WCrP4 (tungsten chromium phosphide) [Cm, #8] was studied in PBE (remark: without LO-TO splitting), where its highest Γ-point phonon frequency equals 522 1/cm. WHfO4 (tungsten hafnium oxide) [Cmmm, #65] was studied in PBE, where its DOS within ~0.2 eV of E_F equals 0.758 states/eV per atom. Within PBE, AgSbHf2O6 [R3] (on the lattice of AgSbTi2O6) (remark: doubtful: the result may have an error that comes from the set-up or the analysis) is found to have a d_avg (Hf site to first-shell neighbours) of 2.028 Å. ordered GaP0.4As0.6 [I-4m2, #119] (-0.8% equibiaxial strain in (001)) was studied in PBE, where its harmonic average of the effective mass of holes over crystal directions equals 0.096 m₀, its strain energy equals 1.075 meV atom⁻¹ and its mean biaxial stress (tension positive) equals -0.956 GPa. Within r2SCAN, SiO2 (silica) [C2/c, #15] (ε_[100] = -1.5%, uniaxial) is found to have a calculated bandgap of 6.46 eV. In the lab, unstrained SiO2 (amorphous, fused silica) shows a band gap of 9.0 eV (298 K). Within PET-OMAD-S (machine-learned potential), Au3In2Sn intermetallic [C2/m, #12] is found to have a cell volume per atom of 20.8 Å³/atom. Within PET-MAD-S 1.6 (machine-learned potential), Ca3Hf3Ge2C2 [P-4m2] is found to have a Voigt–Reuss–Hill shear modulus of 61.48 GPa, a modulus of elasticity (Hill average) of 151.3 GPa, a C11 of 186.7 GPa, a C12 of 47.59 GPa, a C13 of 44.09 GPa and a C33 of 197.5 GPa. MoReS2Se2 [P-6m2, #187] was studied in PBE, where its DOS within ~0.2 eV of E_F equals 0.490 states/eV per atom, its spin polarization P close to the Fermi level equals 5.77 % and its maximum local spin moment equals 0.288 μB. IrAl intermetallic [P3m1, #156] (-2% equibiaxial strain in (0001)) was studied in MACE-MPA-0 (machine-learned potential), where its cell volume per atom equals 14.1 Å³/atom. Within PBE, LaCeNiO4 (lanthanum cerium nickel oxide) [I4mm, #107] (-1.5% equibiaxial strain in (001)) (remark: doubtful) is found to have a DOS within ~0.2 eV of E_F of 0.883 states/eV per atom, a strain energy of 4.463 meV atom⁻¹ and a mean biaxial stress (tension positive) of -3.665 GPa. An ultrathin sheet of ordered W0.5Mo0.5Te2 (under an in-plane biaxial strain of +2%) was studied in LDA, where its electron affinity equals 4.08 eV. LuYAl2O6 (lutetium yttrium aluminum oxide) [I-42m, #121] was studied in PBEsol, where its crystallographic density D_x equals 6.951 g/cc, its average nearest-neighbor distance ⟨d_NN⟩ equals 1.953 Å, its lattice constant a equals 5.173 Å, its lattice parameter c equals 7.388 Å and its average nearest-neighbor distance at the 12-coordinate Lu site equals 2.607 Å. Within PBE, La2CoAlO6 (lanthanum cobalt aluminum oxide) [P4/mmm, #123] is found to have a DOS within ~0.2 eV of E_F of 0.343 states/eV per atom and a spin polarization P close to the Fermi level of -73.17 %. Within PET-MAD-S 1.6+D3(BJ) (machine-learned potential), ZnGeN2 [P3m1] is found to have a formation energy per atom of -0.22 eV/atom. Within LDA, Sr3ZrTi2O9 [Cmmm] (-2.25% biaxial strain in the (001) plane, other dimensions held) (remark: doubtful) is found to have a harmonic average of the effective mass of holes over crystal directions of 1.136 m₀. trirutile magnesium antimonate (under biaxial strain of +3% in the (001) plane, other dimensions fixed) was studied in PBE, where its average nearest-neighbor distance ⟨d_NN⟩ equals 2.033 Å, its minimum distance from Sb to its nearest neighbors equals 2.018 Å and its maximum first-shell bond length around antimony equals 2.084 Å.